DFT results

scalar-relativistic LDA predicts that an isolated pair of neutral Tc and W atoms (lowest electronic state found, classical scattering by the repulsive part of the potential, by centre-of-mass energy) (remark: not checked against measurements) has a cross section for momentum transfer at an energy of 100 eV of 4.56 Å², a cross section for momentum transfer at an energy of 300 eV of 3.17 Å², a cross section for momentum transfer at an energy of 1000 eV of 1.91 Å² and a cross section for momentum transfer at an energy of 3000 eV of 1.08 Å².
scalar-relativistic PBE0 gives an isolated pair of neutral Sc and Zr atoms (lowest electronic state found, classical scattering by the repulsive part of the potential, by centre-of-mass energy) (remark: not checked against measurements) a cross section for momentum transfer at an energy of 100 eV of 4.01 Å², a cross section for momentum transfer at an energy of 300 eV of 2.47 Å², a cross section for momentum transfer at an energy of 1000 eV of 1.30 Å² and a cross section for momentum transfer at an energy of 3000 eV of 0.633 Å².
scalar-relativistic ωB97M-V gives the isolated neutral Tc–Au diatomic system (lowest electronic state found, classical scattering by the repulsive part of the potential, by centre-of-mass energy) (remark: not checked against measurements) a cross section for momentum transfer at an energy of 100 eV of 5.18 Å², a cross section for momentum transfer at an energy of 300 eV of 3.42 Å², a cross section for momentum transfer at an energy of 1000 eV of 2.03 Å² and a cross section for momentum transfer at an energy of 3000 eV of 1.14 Å².
scalar-relativistic LDA gives the isolated neutral Sc–Rb diatomic system (lowest electronic state found, classical scattering by the repulsive part of the potential, by centre-of-mass energy) (remark: not checked against measurements) a cross section for momentum transfer at an energy of 100 eV of 4.28 Å², a cross section for momentum transfer at an energy of 300 eV of 2.52 Å², a cross section for momentum transfer at an energy of 1000 eV of 1.25 Å² and a cross section for momentum transfer at an energy of 3000 eV of 0.604 Å².